Computed values

Compound & Space group & experiment & Method & Result \\
\hline
hexagonal ReNaN$_2$ & P6$_3$/mmc, hexagonal & - & r²SCAN & mass density 9.38 g/cm^3; energy relative to the most stable decomposition products -156 meV atom⁻¹ \\
tetragonal AlAg$_2$LaS$_4$ & I-42m, tetragonal & - & r²SCAN & mass density 4.90 g/cm^3; energy relative to the most stable decomposition products 62 meV atom⁻¹; cohesive energy of the solid 4.35 eV atom⁻¹ \\
SrPd3As & P4mm & - & r²SCAN & mass density 7.96 g/cm^3; energy relative to the most stable decomposition products -41 meV atom⁻¹; total density of states (TDOS) at E$_F$ 0.36 per eV per atom \\
rhombohedral Sn$_2$Cs$_2$O$_3$ & R3m, rhombohedral & Sn2Cs2O3 (orthorhombic, Pnma): density = 4.84 g/cm³ & r2SCAN+rVV10 & mass density 4.91 g/cm^3; energy relative to the most stable decomposition products 21 meV atom⁻¹; cohesive energy of the solid 4.04 eV atom⁻¹ \\